compound; case; theory; remark; result
amorphous indium gallium zinc oxide with an atomic ratio of In:Ga:Zn = 2:1:2; "Zn atom (bonded to 3 O and 1 H; to 4 O without the defect; 1.99 Å from the defect) at an O vacancy holding one H (charge -1; as H on metal; the missing O was bonded to 2 In and 2 Zn; nearest metals Zn at 2.0 Å, In at 2.1 Å, In at 2.3 Å, Zn at 2.4 Å and Ga at 2.7 Å)"; DFT-r2SCAN; "not checked against measurements; a learned potential made the glass; it may ionize in a larger cell; metals trap two of the electrons, and in HSE06 such forms are almost never as stable as charge +1; without the cell's charged background, about 0.2 eV higher per unit of positive charge; with the core hole its sign may differ"; "initial-state Zn 1s binding energy relative to the average for zinc in the defect-free film 0.82 eV; Zn 1s binding energy shift without final-state effects, relative to the same atom in the absence of the defect 0.95 eV"
interstitial F at the metastable form of the coincidence interface of Al-terminated θ-CuAl2(001) with Ta-terminated WC-type TaN(0001); one solute atom per 1.08 nm², matched at 3:15 surface cells, rotated by 15°, TaN strained by 0.1% and -3.7%; DFT-PBEsol; "the same calculation in r2SCAN missed its lab check; an idealized interface, with no sites tried inside the TaN; the clean interface may be only metastable; the conductor would break within itself first; the fracture surfaces are metastable"; change in ideal work of separation per segregant atom, Rice-Wang thermodynamic model, segregant on the CuAl2 fracture surface (negative if embrittling) -0.92 eV
clean Cu(110) surface after uptake of 2.8 I atoms/nm²; reaction 1/2 I2(g) → I(surface), 0.72 nm² cell; r²SCAN+rVV10; this method missed its lab check; "mean reaction energy between zero coverage and this coverage -2.31 eV; mean differential reaction energy over the coverage step from 1.4 per nm² to this coverage -2.36 eV"
vapor-phase oxidative addition (OA) step NiCl2 + NH3 → NiH(NH2)Cl2; -; PBE0-D3(BJ)//ωB97X-D3(BJ) (ωB97X-V for some structures); "the same calculation in ωB97M-V missed its lab check on transition metals' reaction enthalpies; spin-contaminated; a species has a lower, rearranged form"; heat of reaction ΔH at 298 K 198.0 kJ mol⁻¹